First-principles data

According to optB88-vdW on rev-vdW-DF2 geometries, an ordered monolayer of the thiol C11H22S (R-SH → RS* + H*, R = undec-10-enyl, H* on a surface anion) on bare wurtzite ZnO(10-10) (2.98 molecules per nm², 1 per cell) (remark: not checked against measurements) has a ΔE_rxn per molecule (vs uncoated surface + gas, negative if favourable) of -3.10 eV.
At the PBEsol ΔSCF on r²SCAN+rVV10 geometries level, a C atom (bonded to H, 2 C and Mg; one of 2 alike) of intact adsorbed MgCp2 on clean anatase TiO2(101) surface (θ = 0.86 nm⁻²) (remark: not checked against measurements; partly dissociated, with a bond stretched by over 18%) shows a C 1s binding energy shift relative to C bonded to H, 2 C and Mg in gas-phase MgCp2 of -1.18 eV.
According to r²SCAN+rVV10//rev-vdW-DF2, cyclo[C(CH2CH3)CH2CH2CH2CH] adsorbate on the Al-terminated (100) surface of NiAl (remark: the same calculation in rev-vdW-DF2 missed its lab check on binding energies) has a harmonic free energy of adsorption at 10 Pa and 200 °C of -0.45 eV, a harmonic free energy of adsorption at 10 Pa and 300 °C of -0.16 eV and a harmonic free energy of adsorption at 10 Pa and 400 °C of 0.12 eV.
At the harmonic transition-state theory on optB88-vdW//rev-vdW-DF2 level, the reaction Ti(N(CH3)2)2Cl2* → Ti(N(CH3)2)Cl2* + N(CH3)2* on Si-terminated C54-TiSi2(111) precovered with 5.1 I per nm² (supercell area of 1.36 nm²) (remark: the same calculation in rev-vdW-DF2 missed its lab check on clean surfaces' barriers; the surface itself rearranges; only an estimate, as no saddle converged; may be too fast, as any rise to the separated fragments isn't counted) shows a decadic logarithm of the forward rate coefficient in s⁻¹ at 200 °C of 1.1, a decadic logarithm of the forward rate coefficient in s⁻¹ at 300 °C of 2.8 and a decadic logarithm of the forward rate coefficient in s⁻¹ at 400 °C of 4.0.
At the HSE06 on r²SCAN geometries level, a Ga atom (bonded to 5 O; 2.64 Å from the defect) at interstitial H (charge -1; as a hydroxyl; nearest metals In at 2.3 Å, Ga at 2.5 Å, Ga at 2.6 Å, Ga at 2.7 Å and Zn at 3.0 Å) in amorphous phase of In-Ga-Zn-O with 2:3:1 cation stoichiometry (remark: such values missed their lab check; a learned potential made the glass; metals trap two of the electrons, and in HSE06 such forms are almost never as stable as charge +1; includes a lasting rearrangement of the glass) shows a ⁷¹Ga quadrupole coupling constant (C_Q) of -16.8 MHz.
At the r²SCAN level, a C dangling bond (backed by three Si) with added OH near the interface of Al2O3 on 4H-SiC(0001) (1.0 Å into the 4H-SiC from interface 2, the C face, (000-1), of 4H-SiC against Al2O3) (remark: one site in one model; the site was built around H, so may be tight; a lower structure may be missing; its depth differs with its charge; not checked against measurements) shows an OH binding energy (positive = bound) vs. the free radical, charge state 0 before and after of 3.47 eV and a binding energy (positive if bound) relative to a free OH radical (Fermi level at the VBM of 4H-SiC) of 3.47 eV.
At the HISS level, oxygen interstitial (O_i) in low-density amorphous InGaZnO4, density 5.53 g/cc (site hosting a peroxide anion at net defect charge 0, cation–O distances 1.87 Å (Ga) and 1.95 Å (Zn) for one atom, 1.96 and 2.19 Å (both Zn) for the other, electron chemical potential at the CBM, ½O2 reference state) (remark: a learned potential made the glass; not checked against measurements, and a related check on crystals missed; a single hole may be bound too weakly; one site in one model) shows a formation energy in charge state -1 of -0.71 eV.
At the r²SCAN+rVV10 on rescaled r²SCAN geometries level, the F interstitial in Re [P63/mmc] (most favorable site, F 4-fold coordinated to Re, μ_F referenced to HF consumed and H2 formed) (remark: not checked against measurements) shows a heat of solution without zero-point correction of 4.56 eV and an E_sol incl. r2SCAN ZPE of 4.54 eV.